Simulation summary

| compound | symmetry | functional | result |
|---|---|---|---|
| Na2BaMnF6 | R3 | r2SCAN+U | closest Mn–F contact distance 2.13 Å; closest Na–F contact distance 2.19 Å; closest Ba–F contact distance 2.53 Å |
| Cs2SnNb6Cl18 | R-3 | r2SCAN+rVV10 | closest Nb–Cl contact distance 2.46 Å; closest Sn–Cl contact distance 2.83 Å; closest Cs–Cl contact distance 3.47 Å |
| Ba₂Pd₆SiAs | R3̄m | DFT-r2SCAN | closest Pd–Si contact distance 2.42 Å; closest Pd–As contact distance 2.47 Å; closest Ba–Pd contact distance 3.25 Å |
| Cs2Y2SeS3 | P3m1 | r2SCAN+rVV10 | closest Y–S contact distance 2.77 Å; closest Y–Se contact distance 2.86 Å; closest Cs–S contact distance 3.46 Å |
| Li₄MnNp₃Se₈ | R3̄m | DFT-r2SCAN | closest Mn–Se contact distance 2.80 Å; closest Li–Se contact distance 2.82 Å; closest Np–Se contact distance 2.88 Å |
| MnCu₃Zn₁₂ | P4/mmm | DFT-r2SCAN | closest Cu–Zn contact distance 2.63 Å; d_NN(Zn–Zn) 2.63 Å; closest Mn–Zn contact distance 2.68 Å |
| Sr₃Ca₅Mn₇FeO₂₄ | Cm | r2SCAN+U | closest Mn–O contact distance 1.87 Å; closest Fe–O contact distance 1.89 Å; closest Ca–O contact distance 2.34 Å; closest Sr–O contact distance 2.44 Å |
| NaBiZn₂F₈ | Cmmm | DFT-r2SCAN | closest Zn–F contact distance 1.99 Å; closest Bi–F contact distance 2.25 Å; closest Na–F contact distance 2.25 Å |